{"formula": "gaseous Co(acac)(CO)⁺", "case": "quartet, cation of: (acetylacetonato)(carbonyl)cobalt", "xc": "B2GP-PLYP-D3(BJ)//ωB97X-D3(BJ)", "electronic energy of the doublet relative to the quartet [eV]": 0.49}